DFT results

DFT (PBE) gives Pb2InNbO6 (Amm2) a unit-cell parameter a of 8.151 Å, a b of 6.019 Å, a c-axis lattice parameter of 6.165 Å, a ρ$_{calc}$ of 7.885 g/cc, a mean nearest-neighbour (NN) spacing of 2.049 Å and a d$_{min}$(O–first shell) of 1.848 Å.
DFT (PBE) gives PbGe$_{2}$SiO$_{8}$ (C2) a unit-cell parameter a of 7.085 Å, a b of 7.100 Å, a c-axis lattice parameter of 7.768 Å, a ρ$_{calc}$ of 4.322 g/cc, a mean nearest-neighbour (NN) spacing of 1.751 Å and a cell angle beta (conventional cell) of 90.22 degrees.
DFT (PBE) predicts that ordered Si$_{0.5}$Sn$_{0.5}$ (Pm) has a unit-cell parameter a of 7.436 Å, a b of 4.262 Å, a c-axis lattice parameter of 7.466 Å, a ρ$_{calc}$ of 4.383 g/cc, a mean nearest-neighbour (NN) spacing of 2.530 Å and a cell angle beta (conventional cell) of 109.9 degrees.
DFT (PBEsol) gives GaInYN$_{3}$ (C2/m) (at p = 3 GPa) a unit-cell parameter a of 14.10 Å, a b of 3.295 Å, a c-axis lattice parameter of 6.450 Å, a ρ$_{calc}$ of 7.213 g/cc, a mean nearest-neighbour (NN) spacing of 2.176 Å and a d$_{min}$(N–first shell) of 2.130 Å.